When the zirconium telluride ZrTe [P4/nmm] (-1.2% (001) biaxial strain) is calculated with HSE06+D3(BJ), the theoretical E_g is 0.00 eV. When Nb5Mo [Cmmm] (-3.6% uniaxial strain along [010]) is calculated with HSEsol, the theoretical E_g is 0.00 eV. We ran HISS on the zirconium niobium aluminum carbide ZrNb3Al2C2 [P3m1] and found that its theoretical E_g is 0.00 eV. We ran B3LYP on the barium strontium lanthanum iodide BaSrLa2I10 [C2] and found that its theoretical E_g is 3.65 eV. When AsAuTe4 [C2/m] (at a pressure of 4.5 GPa) is calculated with r2SCAN meta-GGA, the theoretical E_g is 0.00 eV. We ran r2SCAN meta-GGA on intermetallic HfCo3 [Pm-3m] and found that its theoretical E_g is 0.00 eV. We ran r2SCAN meta-GGA on intermetallic HfPd2 [Immm] (using the TaPd2 cell parameters) and found that its theoretical E_g is 0.00 eV. When GeNaO4Sc [I-4] is calculated with DD-RSH-CAM, the theoretical E_g is 8.19 eV.